Calculated properties

formula & space group & system & method & mean atomic volume [Å3/atom] \\
\hline
V₃Sr₅O₁₂F & P6₃/m & - & r2SCAN & 15 \\
CaZn1.2Ni3.8 & P6/mmm & random alloy & r2SCAN & 14 \\
Sc₀.₂₅Nb₀.₇₅B₂ & P6/mmm & configurationally random alloy & r2SCAN & 9 \\
LaRh₀.₅Cu₀.₅Ge₂ & Cmcm & configurationally random alloy & r2SCAN & 20 \\
Au0.746Ag0.254 & Fm-3m & random alloy & r2SCAN & 17 \\
Ca₀.₅₀₈Mg₀.₄₉₂S & Fm3̄m & configurationally random alloy & r2SCAN & 20 \\
ZnPt₂LaSi & P4/nmm & - & r2SCAN & 19 \\
Ca2CuZn & R3m & - & r2SCAN+rVV10 & 27 \\